Computed values

crystal & case & theory & remark & result \\
\hline
the reaction Ti(CH3)Cl3* → TiCl3* + CH3* on Si-terminated C54-TiSi2(111) precovered with 3.7 N(CH3)2 per nm² & 1.36 nm² cell & r2SCAN+rVV10//rev-vdW-DF2 & the same calculation in rev-vdW-DF2 missed its lab check on clean surfaces' barriers; the barrier may be far too high, as the path may not begin at the reactant's lowest pose & barrier height from the adsorbed reactant to the transition state 0.60 eV \\
clean Ge(001)-(2×1) apart from the reaction site & reaction CH3* + H* → CH4(g) (recombinative desorption) at neighbouring atoms of two dimers in one row (Ge-CH3 and Sn-H), A = 2.56 nm² per surface cell & RPBE//r2SCAN+rVV10 & r2SCAN+rVV10 missed its lab check on barriers & ΔE‡ 2.17 eV; activation energy of the reverse reaction starting from the adsorbed products 2.18 eV \\